* BaCaCoN₂ [C2/m]: DFT (PBEsol) energy of formation -0.63 eV/atom
* NaLiCaMgBr6 [R3]: OFR2 (remark: doubtful: it includes the strain energy of another functional's geometry) energy of formation -1.88 eV/atom